Task: estimate the DFT-r2SCAN result for AlIn4P3Sb2 in Imm2.
Answer: energy relative to the composition-weighted average of In5P3Sb2 and Al5P3Sb2 in their Imm2 forms -2.462 meV/atom

Task: estimate the r2SCAN+rVV10 result for Al3In2P3Sb2 in Imm2 (remark: doubtful: it includes the strain energy of another functional's geometry).
Answer: energy relative to the composition-weighted average of In5P3Sb2 and Al5P3Sb2 in their Imm2 forms 5.733 meV/atom